Simulation summary

formula, system, method, remark, O(film)–Mo(electrode) contacts per unit interface area [per nm²], smallest interatomic separation between film-side O and electrode-side Mo [Å], mean contact distance d(O_film–Mo_electrode) [Å], Zr(film)–Mo(electrode) contacts per unit interface area [per nm²], smallest interatomic separation between film-side Zr and electrode-side Mo [Å], mean contact distance d(Zr_film–Mo_electrode) [Å]
a shorted capacitor of polar (Pca21) Hf0.5Zr0.5O2 (001) between Mo(110) electrodes, "8 cation planes thick, ordered alloy, bcc Mo strained to fit the film, abrupt single-domain model, polarization counted from cubic fluorite, with 1/6 O added for each outermost cation at its top interface, polarized toward the top interface, at the interface that the polarization points toward", r²SCAN+rVV10, not checked against measurements, 13.9, 2.10, 2.18, 13.9, 2.85, 3.25